DFT results

TiSiC2 in P3m1, In substituting for Si (site 3 of 3), 16.7% In | PBE0 | calculated highest occupied to lowest unoccupied eigenvalue gap 0.000 eV
InGa5P2As4 in P3m1 | DFT-PBE | calculated highest occupied to lowest unoccupied eigenvalue gap 0.131 eV
CdGa$_4$As$_4$Se in Cm, Ge$_\text{Ga}$ center (site 2 of 4), 1/12 substitution | DFT-PBE | calculated highest occupied to lowest unoccupied eigenvalue gap 0.000 eV
Si in C2/m, neutral V$_\text{Si}$ center (site 4 of 4), 48 atoms/cell | DFT-r2SCAN (remark: doubtful: the moment doesn't fit the electron count, so bands are partly filled on this k-mesh) | calculated highest occupied to lowest unoccupied eigenvalue gap 0.000 eV
Y$_2$Sc$_3$N$_5$ in C2/m | DFT-PBEsol | calculated highest occupied to lowest unoccupied eigenvalue gap 0.000 eV
ordered W$_{0.5}$Mo$_{0.5}$Si$_2$ in P2, Ta$_\text{Mo}$ center (site 1 of 2), 1/6 substitution | DFT-PBEsol | calculated highest occupied to lowest unoccupied eigenvalue gap 0.000 eV
Na$_2$Sr$_2$CS in P-6, Br$_\text{S}$ center (site 2 of 3), 1/6 substitution | DFT-PBEsol (remark: doubtful: the moment doesn't fit the electron count, so bands are partly filled on this k-mesh) | calculated highest occupied to lowest unoccupied eigenvalue gap 0.000 eV
Cd$_5$HgSTe$_5$ in P3m1, P$_\text{Te}$ center (site 5 of 5), 1/15 substitution | DFT-PBE | calculated highest occupied to lowest unoccupied eigenvalue gap 0.000 eV
SiGe$_{11}$ in P3m1, In$_\text{Si}$ center, 1/4 substitution | DFT-PBE (remark: doubtful: the moment doesn't fit the electron count, so bands are partly filled on this k-mesh) | calculated highest occupied to lowest unoccupied eigenvalue gap 0.000 eV
ordered In$_{0.2}$Ga$_{0.8}$Sb in Cm | SCAN | calculated highest occupied to lowest unoccupied eigenvalue gap 0.000 eV
ordered BiSbSe$_{0.5}$S$_{0.5}$Te$_2$, neutral V$_\text{Te}$ center (site 2 of 4) in a sheet, 20 atoms/cell | DFT-PBE | calculated highest occupied to lowest unoccupied eigenvalue gap 0.000 eV
GeBiSb3Se7 in P3m1 | optB88-vdW | calculated highest occupied to lowest unoccupied eigenvalue gap 0.180 eV
Ge3Si7 in Cm, neutral Si vacancy (site 3 of 7), 30-atom cell | DFT-PBE | calculated highest occupied to lowest unoccupied eigenvalue gap 0.000 eV
Cd2SSe in P3m1, I substituting for Se (site 2 of 3), 16.7% I | DFT-PBEsol | calculated highest occupied to lowest unoccupied eigenvalue gap 0.000 eV
CuGaI4 in C2/m, Si substituting for Ga, 16.7% Si | PBE+D3(BJ) | calculated highest occupied to lowest unoccupied eigenvalue gap 0.000 eV
ordered In$_{0.4}$Ga$_{0.6}$As$_{0.8}$Sb$_{0.2}$ in R3m, Cd$_\text{In}$ center (next to 4 As), 25% Cd substitution | DFT-PBEsol | calculated highest occupied to lowest unoccupied eigenvalue gap 0.000 eV
CaZnBiF in P4/nmm, neutral Bi$_\text{i}$ center, 32 atoms/cell | DFT-r2SCAN | calculated highest occupied to lowest unoccupied eigenvalue gap 0.000 eV
Cs$_2$PtI$_6$ in Fm-3m, In$_\text{Pt}$ center, 1/4 substitution | DFT-PBE | calculated highest occupied to lowest unoccupied eigenvalue gap 0.000 eV
SnSSe in P3m1, Bi$_\text{Se}$ center, (0001)-oriented, in-plane biaxial strain of -1.2%, 1 of 9 sites doped | DFT-r2SCAN | calculated highest occupied to lowest unoccupied eigenvalue gap 0.000 eV
HfGe2Si3N8 in C2, neutral Si vacancy (site 1 of 2), 28-atom cell | PBE0@PBE | calculated highest occupied to lowest unoccupied eigenvalue gap 2.563 eV
PdSeS in Pca21, neutral Pd interstitial, 24-atom cell | DFT-PBEsol | calculated highest occupied to lowest unoccupied eigenvalue gap 0.000 eV
ordered InP$_{0.5}$As$_{0.5}$ in P-4m2, Si$_\text{As}$ center, 1/8 substitution | DFT-PBE | calculated highest occupied to lowest unoccupied eigenvalue gap 0.000 eV
BiSb3SeTe5 in Cm, neutral Se-on-Sb antisite (site 2 of 3), 30-atom cell | PBE+D3(BJ) | calculated highest occupied to lowest unoccupied eigenvalue gap 0.000 eV
SnSi$_6$Ge$_7$ in Cm, neutral V$_\text{Ge}$ center (site 7 of 7), 42 atoms/cell | GFN1-xTB (tight binding) | calculated highest occupied to lowest unoccupied eigenvalue gap 0.000 eV